Crystal, Symmetry, Method, Remark, Highest phonon wavenumber at q = 0 (without LO–TO splitting) [cm-1]
Na2Cu2TiTe4, C2/m, PBEsol, without LO-TO splitting, 234